DFT results

Task: estimate the DFT-r2SCAN result for orthorhombic ordered Cd0.8Zn0.2O (530) [Cmc21] (remark: perhaps lowered by a distortion).
Answer: surface energy γ 0.93 J m⁻²

Task: estimate the r2SCAN+rVV10 result for Ba2TeI2 [P-3m1].
Answer: magnetic moment per atom 0.00 μB per atom